First-principles data

Calculations on ordered CdS0.5Se0.5 (#115) with vdW-DF-cx yield a min. optical phonon freq. at Γ (imag. as negative) of 40.10 cm⁻¹. Calculations on alpha-quartz silica (-1% (0001) biaxial strain) with PET-OMAD-S+D3(BJ) (machine-learned potential) yield a min. optical phonon freq. at Γ (imag. as negative) of 132.0 cm⁻¹. With MEAM (force field), we obtain for Fe5Mn3 (#35) a min. optical phonon freq. at Γ (imag. as negative) of 39.89 cm⁻¹. Calculations on Ti2SnPb3O9 (#8) with LDA yield a min. optical phonon freq. at Γ (imag. as negative) of -44.86 cm⁻¹. With PET-OMat-S (machine-learned potential), we obtain for W2Hf2CN3 (#187) a min. optical phonon freq. at Γ (imag. as negative) of 75.56 cm⁻¹. Calculations on BiBe2I (#156) with PBE+D3(BJ) yield a min. optical phonon freq. at Γ (imag. as negative) of 36.69 cm⁻¹. Calculations on ordered Hf0.25Ti0.75O2 (#12) with SevenNet-l3i5 (machine-learned potential) yield a min. optical phonon freq. at Γ (imag. as negative) of -166.8 cm⁻¹. Calculations on Co5Fe3 (#6) with MACE-MPA-0 (machine-learned potential) (remark: doubtful) yield a min. optical phonon freq. at Γ (imag. as negative) of 49.79 cm⁻¹. With MACE-MPA-0 (machine-learned potential), we obtain for TiTaWAl9 (Fmm2) a min. optical phonon freq. at Γ (imag. as negative) of 81.48 cm⁻¹. Calculations on Ba3NP (#221) with PBEsol yield a min. optical phonon freq. at Γ (imag. as negative) of -196.1 cm⁻¹. Calculations on Ge2SnSe2Te (#139) with MACE-MPA-0 (machine-learned potential) yield a min. optical phonon freq. at Γ (imag. as negative) of -94.68 cm⁻¹. Calculations on Zn2Na4CS2 (#123) with PBE yield a min. optical phonon freq. at Γ (imag. as negative) of 51.51 cm⁻¹. Calculations on Tl3AsS3 (R3m) (+6.75% shear strain between [0001] and [11-20]) with PBEsol yield a min. optical phonon freq. at Γ (imag. as negative) of 24.45 cm⁻¹. Calculations on MoV3 (#225) with PBEsol yield a min. optical phonon freq. at Γ (imag. as negative) of 234.2 cm⁻¹. Calculations on A15 PtNb3 (#223) (at 8 GPa) with PBEsol yield a min. optical phonon freq. at Γ (imag. as negative) of 73.65 cm⁻¹. Calculations on Hg2SSe (P3m1) with LDA yield a min. optical phonon freq. at Γ (imag. as negative) of 18.90 cm⁻¹.